First-principles data

Formula, Space group, Theory, Result
rhombohedral PdAu2Sn4, "R-3m, No. 166", r2SCAN, mean Bader charge (Pd) -0.57 e; mean Bader charge (Au) -0.87 e; mean Bader charge (Sn) 0.58 e
K2ScPaTe4, P2/m, r²SCAN+rVV10, volume 33.8 Å³/atom
cubic YScPdZn, "F-43m, No. 216", r2SCAN, wavelength (dip in reflectance) 420 nm; reflectance (dip in reflectance) 21 %
AgIn4Sn4, I-42m, r2SCAN, mean interband ε2 from 800 to 2500 nm 62
monoclinic Zr2Ir2BiSb, "Pm, No. 6", r2SCAN, formation energy -0.95 eV/atom
orthorhombic CaMg5Pt2, "Immm, No. 71", r2SCAN, mean Bader charge (Ca) 1.42 e; mean Bader charge (Mg) 1.29 e; mean Bader charge (Pt) -3.93 e
hexagonal NiSn, "P6/mmm, No. 191", r2SCAN, "electrons per atom (filled shells, Ni 3d) 8.9; band centre from the Fermi level (filled shells, Ni 3d) -2.24 eV; electrons per atom (filled shells, Sn 5s) 1.5; band centre from the Fermi level (filled shells, Sn 5s) -8.10 eV; electrons per atom (filled shells, Sn 5p) 2.8; band centre from the Fermi level (filled shells, Sn 5p) -4.01 eV"
TiVSi2As2, P4mm, r2SCAN, "band centre from the Fermi level (filled shells, As 4s) -11.02 eV; electrons per atom (filled shells, As 4p) 3.5; band centre from the Fermi level (filled shells, As 4p) -3.39 eV"
stannite Cu2BeSnS4, -, r2SCAN, hole mass (in the ab plane) 0.72 m_e; hole mass (along c) 0.82 m_e
hexagonal Sr2YZn6, "P6/mmm, No. 191", r2SCAN, mean Bader basin volume (Sr) 19.4 Å³; mean Bader basin volume (Y) 18.4 Å³; mean Bader basin volume (Zn) 24.9 Å³
rhombohedral Rh2Te3, "R-3c, No. 167", r2SCAN, unscreened plasma energy of free electrons 1.99 eV; lowest plasmon 18.84 eV; sunlight absorbed by an opaque piece 48 %; daylight through a 10 nm film 19 %; width of hyperbolic range 0.00 eV; mean interband ε2 from 800 to 2500 nm 28
Tl2ZrI2Br4, C2/m, HSE06, calculated least direct gap 3.11 eV; calculated band gap with spin-orbit coupling 2.90 eV; calculated least direct gap with spin-orbit coupling 2.98 eV
KPt2F11, Ibam, r2SCAN, cohesive energy with spin-orbit coupling 3.18 eV/atom
orthorhombic Sc2Cu3, "Cmce, No. 64", r2SCAN, states at the Fermi level per eV per atom of its element (Sc 3d) 1.38; states at the Fermi level per eV per atom of its element (Cu 3d) 0.12
SmHCl2, R3m, r²SCAN+rVV10, electron mass (in the ab plane) 0.98 m_e; electron mass (along c) 4.0 m_e
trigonal AcZnPuO6, "P312, No. 149", r²SCAN+U, "electrons per atom (filled shells, Pu 6d) 1.6; band centre from the valence band top (filled shells, Pu 6d) -3.64 eV; electrons per atom (filled shells, Pu 5f) 4.7; band centre from the valence band top (filled shells, Pu 5f) -2.02 eV; electrons per atom (filled shells, O 2p) 4.6; band centre from the valence band top (filled shells, O 2p) -2.21 eV"
RbNb3O8, Pmmn, r2SCAN, electron effective mass 1.10 m_e
trigonal SrNb2O6, "P-31m, No. 162", r2SCAN, quadrupole coupling size (Nb) 2.36 MHz; highest NQR line (Nb) 0.393 MHz; field gradient Vzz (O) 1.00 ×10²¹ V/m²; field gradient's asymmetry (O) 0.71; quadrupole coupling size (O) 0.620 MHz; highest NQR line (O) 0.172 MHz
orthorhombic RbK2Sn2Br7, "Imm2, No. 44", HSE06, calculated band gap 2.31 eV
monoclinic CaAgP, "P21/m, No. 11", HSE06, calculated least direct gap 0.58 eV; calculated band gap with spin-orbit coupling 0.58 eV; calculated least direct gap with spin-orbit coupling 0.58 eV
rhombohedral Cs2RaZn3F12, "R-3m, No. 166", r2SCAN, magnetisation 0.078 T; spin polarisation at Fermi level -100 %
La3Pt8Ge, R3m, r2SCAN, "electrons per atom (filled shells, La 5d) 2.1; band centre from the Fermi level (filled shells, La 5d) -3.39 eV; electrons per atom (filled shells, La 4f) 0.2; band centre from the Fermi level (filled shells, La 4f) -2.55 eV; electrons per atom (filled shells, Pt 5d) 8.9; band centre from the Fermi level (filled shells, Pt 5d) -3.45 eV"
tetragonal Ca2Rh3CuSb4, "P-4m2, No. 115", r2SCAN, formation energy -0.64 eV/atom
monoclinic Li2CeMnCl8, "P2/m, No. 10", r²SCAN+U+rVV10, hole density of states mass 5.9 m_e; effective density of valence states at 300 K 3.6e+20 per cm³; distance to the next valence band of its spin 0.60 eV; distance to the valence top of the other spin 0.79 eV